DFT results

compound, symmetry, case, method, remark, E_surf [J/m^2], measured
Co4Fe2CGe2(101) surface, "I4/mmm, tetragonal", 12.4 Å film, PBEsol, doubtful, 2.1, -
FePtNi, C2, "(100) surface, 8.5 Å film", EAM (force field), -, 2.3, -
Ni5Pd(10-10) surface, "P-3m1, trigonal", 6.6 Å film, r2SCAN, -, 2.1, -
Zr6AuAg, I4/mmm, "(100) surface, 4.5 Å film", HSE06, doubtful: it includes the strain energy of another functional's geometry, 1.5, -
CuNiCo(100) surface, "P4/nmm, tetragonal", 3.7 Å film, SCAN+rVV10, doubtful: it includes the strain energy of another functional's geometry, 2.5, -
PtYP(11-20) surface, "P-6m2, hexagonal", 10.2 Å film, PET-MAD-S 1.6 (machine-learned potential), -, 1.5, -
Zn6S5Te(100) surface, "C2, monoclinic", 11.6 Å film, Stillinger-Weber (force field), -, 1.1, -
Rb2PdCl3I, Amm2, "(110) surface, 4.1 Å film", PBEsol, -, 0.1, -
Ga3Co4Mg(11-20) surface, "R-3m, rhombohedral", 6.1 Å film, r2SCAN, doubtful, 1.6, -
MnP-type PtGe, Pnma, "(110) surface, 4.7 Å film", r2SCAN, -, 1.2, -
CrAgTe2(11-20) surface, "R-3m, rhombohedral", 3.9 Å film, r2SCAN+rVV10, -, 0.5, -
Sr2SiO4, Fddd, "(001) surface, 16.1 Å film", PBEsol, -, 0.7, -
AgCo2Ru(11-20) surface, "P3m1, trigonal", 7.9 Å film, SevenNet-0 (machine-learned potential), -, 1.8, -
RuMnCrSb(110) surface, "F-43m, cubic", 4.3 Å film, PBEsol, "doubtful: the cells may be in different spin or electronic states, so their differences needn't come from the stated change", 1.9, -
TaYN2O(100) surface, "Pnma, orthorhombic", 11.4 Å film, PBEsol, -, 1.6, -
InZnLa6(100) surface, "I4/mmm, tetragonal", 10.6 Å film, SevenNet-l3i5 (machine-learned potential), -, 0.4, -
Rb2Te5(001) surface, "C2/m, monoclinic", 10.2 Å film, HSE06, -, 0.1, -
Ir2AuSi2, I4/mmm, "(101) surface, 10.4 Å film", BEEF-vdW, doubtful: it includes the strain energy of another functional's geometry, 1.9, -
Ca3PdCu, P21/m, "(010) surface, 6.3 Å film", r2SCAN+SOC, doubtful: it includes the strain energy of another functional's geometry, 0.7, -
PbIn2HgCl4(010) surface, "C2/m, monoclinic", 4.3 Å film, PBEsol, -, 0.2, -
Ni3Co4(100) surface, "Immm, orthorhombic", 6.1 Å film, SevenNet-l3i5 (machine-learned potential), -, 2.9, -
AlGa2LaMg(100) surface, "I-4m2, tetragonal", 8.6 Å film, PBEsol, -, 1.2, -
Ga-III, I4/mmm, "(001) surface, 11.2 Å film", HSE12s, doubtful: it includes the strain energy of another functional's geometry, 0.5, Ga (Cmce): mean surface energy = 0.77 J/m² (293 K)
HgAg2GeS3Te(010) surface, "Cm, monoclinic", 12.0 Å film, HSE06, -, 0.2, -
MoNb3CN2(100) surface, "Immm, orthorhombic", 10.9 Å film, r2SCAN, -, 1.7, -
BaCaCdPAs, Cmc21, "(110) surface, 12.7 Å film", SCAN, doubtful: it includes the strain energy of another functional's geometry, 0.9, -
AuAgBa2As2(11-20) surface, "P-6m2, hexagonal", 9.1 Å film, PBEsol, -, 0.8, -
Li3ClI2(100) surface, "Imm2, orthorhombic", 4.3 Å film, BEEF-vdW, doubtful: it includes the strain energy of another functional's geometry, 0.2, -
PdScY(001) surface, "Pnma, orthorhombic", 16.6 Å film, PBEsol, -, 1.3, -
ZnPtBa(11-20) surface, "P-6m2, hexagonal", 17.5 Å film, MS1, doubtful: it includes the strain energy of another functional's geometry, 0.7, -
CuPt(001) surface, "I41/amd, tetragonal", 20.9 Å film, MEAM (force field), -, 2.0, -
Hf2MgC(11-20) surface, "R-3m, rhombohedral", 6.5 Å film, PBEsol, -, 2.2, -